We ran r2SCAN with HSE06 band edges on interstitial nitrogen (Nᵢ) in wurtzite AlN (growth conditions giving the lowest defect formation energy) and found that its formation energy with Fermi level at valence band top (charge +3) is 2.97 eV, its formation energy with Fermi level at valence band top (charge +2) is 3.02 eV, its formation energy with Fermi level at valence band top (charge +1) is 3.56 eV, its formation energy with Fermi level at valence band top (charge 0) is 5.91 eV, its formation energy with Fermi level at valence band top (charge -1) is 8.72 eV and its formation energy with Fermi level at valence band top (charge -2) is 14.79 eV.